Task: estimate the DFT-r2SCAN result for InAlP2 (P-4m2) with C on 3.12% of the In sites (3.4×10²⁰ cm⁻³) (ordered alloy, periodic array of neutral dopants, at the undoped r2SCAN lattice, site symmetry m, no spin-orbit coupling) (remark: not checked against measurements; another form is close in energy, and other methods may prefer it).
Answer: computed band center of the lowest spin-minority impurity band in the band gap, measured from the valence band maximum 1.42 eV, computed bottom of the lowest minority-spin impurity band in the gap, above the valence band edge 1.31 eV, computed top of the lowest impurity band in the minority-spin channel in the band gap, measured from the valence band maximum 1.46 eV, occupation of the lowest in-gap minority-spin impurity band 0.0 %, C site-projected fraction of the lowest minority-channel impurity band in the gap 32 % and contribution from atoms neighbouring the C impurity to the lowest-lying minority-spin defect band in the gap 19 %

Q: What does TASK on r²SCAN geometries give for C-doped AlN (P63mc, 2.78% of Al sites substituted, 1.3×10²¹ cm⁻³) (periodic neutral doping, host r2SCAN lattice, single mirror plane at the site, without spin-orbit coupling) (remark: not checked against measurements)?
A: The computed band center of the lowest spin-minority impurity band in the band gap, measured from the valence band maximum is 0.96 eV, the computed bottom of the lowest minority-spin impurity band in the gap, above the valence band edge is 0.88 eV, the computed top of the lowest impurity band in the minority-spin channel in the band gap, measured from the valence band maximum is 1.02 eV, the occupation of the lowest in-gap minority-spin impurity band is 100 %, the C site-projected fraction of the lowest minority-channel impurity band in the gap is 0.0 % and the contribution from atoms neighbouring the C impurity to the lowest-lying minority-spin defect band in the gap is 70 %.

Task: estimate the DFT-r2SCAN result for Tl-doped 3C-SiC (F-43m) with 6.25% of the C sites substituted (3.0×10²¹ cm⁻³) (non-SOC calculation, ordered array of neutral impurities, host at its undoped r2SCAN lattice constants) (remark: not checked against measurements; the valence band edge is ill-defined).
Answer: computed band center of the lowest spin-minority impurity band in the band gap, measured from the valence band maximum 1.20 eV, computed bottom of the lowest minority-spin impurity band in the gap, above the valence band edge 0.90 eV, computed top of the lowest impurity band in the minority-spin channel in the band gap, measured from the valence band maximum 1.74 eV, occupation of the lowest in-gap minority-spin impurity band 99 %, Tl site-projected fraction of the lowest minority-channel impurity band in the gap 29 % and contribution from atoms neighbouring the Tl impurity to the lowest-lying minority-spin defect band in the gap 26 %